Y3GaN [Pm-3m], (210) surface by r²SCAN -> specific surface energy 1.46 J/m2
CoGa3 [P42/mnm] by HSE06 -> calculated bandgap energy 0.00 eV; vs lab value: band gap = 0 eV (tetragonal, a metal, no gap)
Mg3V2O8 [Cmce] by r2SCAN+rVV10 -> direction-averaged CLTE at 300 K (full QHA with r2SCAN) 8.3 ppm/K, fraction of the positive contribution to thermal expansion canceled by modes with negative Grüneisen parameters at 300 K (r2SCAN) 1 %
Yb₂MgS₄ [Fd3̄m] by r2SCAN+rVV10 (remark: the magnetic order is undecided) -> maximum local magnetic moment 0.76 μB, magnetisation μ_0M 0.00 T
MgV3O9 [C2/c] by r²SCAN -> K_0 28 GPa
Sn₇GeO₁₆ [Immm], chromium at the tin position (Cr_{Sn}) by the study of a defect in HSE06 (in r2SCAN's lattice) -> donor level below the CBM (HSE06) 2.45 eV, HSE06 defect acceptor level above the VBM 1.74 eV, HSE06 trap depth of the deepest defect level, relative to the nearest band edge 1.11 eV
SmThN₂ [R3̄m], (101̄7)-oriented surface by r²SCAN -> workfunction 2.36 eV
BaSrCeBiO6 [P-1] by r2SCAN+rVV10 -> mass density 6.86 g/cc, signed distance to the hull of all other phases (positive above) 39 meV per atom, cohesive energy E_c 5.56 eV per atom
TlSc₄Se₃ [P6₃/mmc] by r2SCAN+rVV10 -> K_0 83 GPa
telluropalladinite (Pd₉Te₄), (110)-oriented surface by r²SCAN -> specific surface energy 0.72 J/m2
Ni₃GaGe₂ [P6/mmm] by r²SCAN -> net magnetic moment μ 0.00 μB/atom
NaBa₂Cu₃S₅ [C2/m] by HSE06 -> calculated bandgap energy 1.56 eV
NdCoGa [Pnma], no spin by r²SCAN -> E_f -0.34 eV per atom
K₂Pd₃Te₄ [Fmmm] by r2SCAN+rVV10 -> shear modulus 9 GPa, elastic modulus (E) 24 GPa
perovskite NdLuO₃ by HSE06 -> V/N 14.3 A^3/atom
Mo₃B₂ [P4/mbm] by r²SCAN -> E_f -0.40 eV per atom